HSE06@PBE gives the (0001) surface of Al2O3 [P3121] (5.5 Å film) an E<sub>vac</sub> − E<sub>CBM</sub> of 2.99 eV. Experimentally, Al2O3 (phase not stated) has an electron affinity of 1.35 eV.
rev-vdW-DF2 predicts that a 2D form of ordered W<sub>0.5</sub>Mo<sub>0.5</sub>STe [Cm] (2-layer slab) has an E<sub>vac</sub> − E<sub>CBM</sub> of 4.04 eV.
HSE06 predicts that the (001) surface of baddeleyite-type TiO2 [P21/c] (7.4 Å film) has an E<sub>vac</sub> − E<sub>CBM</sub> of 4.24 eV. When TiO2 (phase not stated) is measured, the electron affinity is 4.1 eV (from conduction band minimum versus vacuum).
MS2 predicts that the (100) surface of byströmite (MgO<sub>6</sub>Sb<sub>2</sub>) (slab thickness = 9.5 Å) has an E<sub>vac</sub> − E<sub>CBM</sub> of 6.27 eV.
PBEsol predicts that the monoclinic ClKO<sub>3</sub>(010) surface (slab thickness = 5.6 Å) has an E<sub>vac</sub> − E<sub>CBM</sub> of 1.37 eV.
PBEsol+D3(BJ) gives a 2D form of CGe<sub>2</sub>O<sub>2</sub> [I-4m2] (2-layer slab) an E<sub>vac</sub> − E<sub>CBM</sub> of 5.85 eV.
HSE06@PBE gives the (110) surface of chalcopyrite ZnGeP2 [I-42d] (7.8 Å film) an E<sub>vac</sub> − E<sub>CBM</sub> of 4.42 eV. Experiment gives ZnGeP2 (I-42d) an electron affinity of 3.58 eV.
PBE+rVV10L gives a 2D form of rhombohedral Bi<sub>2</sub>Se<sub>3</sub> (1-layer) an E<sub>vac</sub> − E<sub>CBM</sub> of 5.03 eV.
PBEsol gives the ordered Sn<sub>0.5</sub>Si<sub>0.5</sub>O<sub>2</sub>(100) surface [Pmn2<sub>1</sub>] (slab thickness = 7.4 Å) an E<sub>vac</sub> − E<sub>CBM</sub> of 5.91 eV.
HSE06@PBE gives the Ge<sub>2</sub>N<sub>2</sub>O(010) surface [Cmc2<sub>1</sub>] (slab thickness = 5.8 Å) an E<sub>vac</sub> − E<sub>CBM</sub> of 4.65 eV.
PBEsol predicts that a 2D form of ordered PtSe<sub>1.75</sub>Te<sub>0.25</sub> (remark: doubtful) has an E<sub>vac</sub> − E<sub>CBM</sub> of 4.86 eV.
PBEsol gives the AlAsGaN(11-20) surface [R3m] (slab thickness = 3.5 Å) an E<sub>vac</sub> − E<sub>CBM</sub> of 3.31 eV.